First-principles data

Formula  Case  Theory  Remark  Local s spin magnetization inside the PAW sphere [electrons]  α minus β p-electron population in the atom's PAW sphere [electrons]  n_d↑ − n_d↓ in the atom's PAW sphere [electrons]
a-InGaZnO₄  In atom (neighbours O at 2.05, 2.10, 2.11, 2.25, 2.33 and 2.64 Å; nearest metal Zn at 3.12 Å; 3.57 Å from the defect) at interstitial H (charge 0; as H on metal; nearest metals Zn at 1.7 Å, Zn at 2.7 Å, Zn at 2.8 Å, Ga at 2.9 Å and Zn at 3.0 Å)  LAK on r2SCAN geometries  a learned potential made the glass; this form is never the stable one in HSE06  -0.001  -0.001  0.000
amorphous In-Ga mixed oxide with a molar In-to-Ga ratio of 1:2  In atom (neighbours O at 2.15, 2.15, 2.16, 2.20, 2.21 and 2.63 Å; nearest metal Ga at 3.13 Å; 4.08 Å from the defect) at an O vacancy holding one H (charge 0; as H on metal; the missing O was bonded to 2 In and 1 Ga; nearest metals Ga at 1.6 Å, In at 2.2 Å, In at 2.7 Å, Ga at 3.1 Å and Ga at 3.4 Å)  r2SCAN  a learned potential made the glass; this form is never the stable one in HSE06  0.004  0.000  0.001